Computed values

crystal & space group & case & method & remark & result \\
\hline
As3 N1 Sn2 Zn2 & #5 & Si at the As position (site 1 of 2), 1 out of 12 & HSE12 & - & calculated maximum gap around the Fermi energy 0.287 eV; calculated highest occupied to lowest unoccupied eigenvalue gap 0.287 eV; total spin magnetic moment of the cell 1 μB; maximum spin magnetic moment on a single atom 0.281 μB \\
Bi2 S4 Sb4 Te5 & - & Ge at the Bi position (next to 2 S and 4 Te) in a sheet, 1 out of 4 & HISS & - & calculated maximum gap around the Fermi energy 0.870 eV; calculated highest occupied to lowest unoccupied eigenvalue gap 0.326 eV; maximum spin magnetic moment on a single atom 0.169 μB \\
Al1 In5 P3 Sb3 & #8 & - & HSE06 & - & calculated maximum gap around the Fermi energy 0.561 eV; calculated highest occupied to lowest unoccupied eigenvalue gap 0.561 eV \\
Cu2 Li2 S4 Ti1 & #121 & neutral S vacancy defect, simulation box of 36 atoms & HSE06 & - & calculated maximum gap around the Fermi energy 2.278 eV; calculated highest occupied to lowest unoccupied eigenvalue gap 2.278 eV \\
Cu1 Se2 Y1 & #14 & - & HISS & - & calculated maximum gap around the Fermi energy 2.299 eV; calculated highest occupied to lowest unoccupied eigenvalue gap 2.299 eV \\
Hf4S3Se5 & P3m1 & - & rVV10 & - & calculated maximum gap around the Fermi energy 0.367 eV; calculated highest occupied to lowest unoccupied eigenvalue gap 0.367 eV \\
RbKI2O6 & Pm & neutral O vacancy (1-fold site), 30-atom cell & HSE06 & - & calculated maximum gap around the Fermi energy 3.285 eV; calculated highest occupied to lowest unoccupied eigenvalue gap 3.285 eV \\
In5Ga2P7 & R3m & - & HSE06 & - & calculated maximum gap around the Fermi energy 1.414 eV; calculated highest occupied to lowest unoccupied eigenvalue gap 1.414 eV \\
Cu4 La4 O4 S1 Se3 & #99 & - & HSE06 & - & calculated maximum gap around the Fermi energy 2.762 eV; calculated highest occupied to lowest unoccupied eigenvalue gap 2.762 eV \\
lithium manganese phosphate (LiMnPO$_{4}$) & #63 & neutral P vacancy defect, simulation box of 28 atoms & BLYP & not the ground state & calculated maximum gap around the Fermi energy 0.522 eV; calculated highest occupied to lowest unoccupied eigenvalue gap 0.030 eV \\
Al6P5As & C222 & Te substituting for As, 1 in 6 & PBEsol & - & calculated maximum gap around the Fermi energy 1.287 eV; calculated highest occupied to lowest unoccupied eigenvalue gap 0.000 eV \\
Al1 Mg3 Pb11 S15 & #8 & - & PBEsol & - & calculated maximum gap around the Fermi energy 0.574 eV; calculated highest occupied to lowest unoccupied eigenvalue gap 0.000 eV \\